{"formula": "γ-InSe (R3m) with As on 2% of the Se sites (3.4×10²⁰ cm⁻³)", "case": "bulk layered crystal, periodic array of neutral dopants, site beside 3 In (in its layer's lower half, along z), at the undoped r2SCAN+rVV10 lattice, site symmetry 3m, no spin-orbit coupling", "xc": "r2SCAN on r2SCAN+rVV10 geometries", "remark": "the same calculation in HSE06 missed its lab check; another form is close in energy, and other methods may prefer it", "optical effective mass along c (undoped host with as many holes in rigid bands) [m_e]": 0.212, "optical effective mass perpendicular to c (undoped host with as many holes in rigid bands) [m_e]": 1.41}
{"formula": "Zn2SnO4 (P4122) with 12.5% of the Zn sites occupied by Ti (3.1×10²¹ cm⁻³)", "case": "periodic array of neutral dopants, site beside 6 O, at the undoped r2SCAN lattice, no spin-orbit coupling", "xc": "HSE06 on r2SCAN geometries", "remark": "this method missed its lab check", "optical effective mass along c (undoped host with as many electrons in rigid bands) [m_e]": 0.556, "optical effective mass perpendicular to c (undoped host with as many electrons in rigid bands) [m_e]": 0.573}
{"formula": "2H-WSe2 (P63/mmc) with Sb on 2.08% of the Se sites (6.7×10²⁰ cm⁻³)", "case": "bulk layered crystal, periodic array of neutral dopants, at the undoped r2SCAN+rVV10 lattice, no spin-orbit coupling", "xc": "TASK on r2SCAN+rVV10 geometries", "remark": "the same calculation in HSE06 missed its lab check", "optical effective mass along c (undoped host with as many holes in rigid bands) [m_e]": 1.18, "optical effective mass perpendicular to c (undoped host with as many holes in rigid bands) [m_e]": 0.708}
{"formula": "γ-InSe (R3m) with Si on 6.25% of the In sites (1.1×10²¹ cm⁻³)", "case": "bulk layered crystal, periodic array of neutral dopants, site beside 3 Se and 1 In (in its layer's upper half, along z), at the undoped r2SCAN+rVV10 lattice, site symmetry 3m, no spin-orbit coupling", "xc": "HSE06 on r2SCAN+rVV10 geometries", "remark": "this method missed its lab check; another form is close in energy, and other methods may prefer it", "optical effective mass along c (undoped host with as many electrons in rigid bands) [m_e]": 0.408, "optical effective mass perpendicular to c (undoped host with as many electrons in rigid bands) [m_e]": 0.379}
{"formula": "Bi-substituted Si3Ge (P-4m2, 3.12% of Ge atoms replaced, dopant density 3.8×10²⁰ cm⁻³)", "case": "ordered alloy, periodic array of neutral dopants, at the undoped r2SCAN lattice, no spin-orbit coupling", "xc": "LAK on r2SCAN geometries", "remark": "the same calculation in HSE06 missed its lab check", "optical effective mass along c (undoped host with as many electrons in rigid bands) [m_e]": 0.368, "optical effective mass perpendicular to c (undoped host with as many electrons in rigid bands) [m_e]": 0.487}
{"formula": "GaAlAs2 (P-4m2) with Be on 12.5% of the Al sites (1.4×10²¹ cm⁻³)", "case": "ordered alloy, periodic array of neutral dopants, at the undoped r2SCAN lattice, no spin-orbit coupling", "xc": "HSE06 on r2SCAN geometries", "remark": "this method missed its lab check", "optical effective mass along c (undoped host with as many holes in rigid bands) [m_e]": 0.493, "optical effective mass perpendicular to c (undoped host with as many holes in rigid bands) [m_e]": 0.495}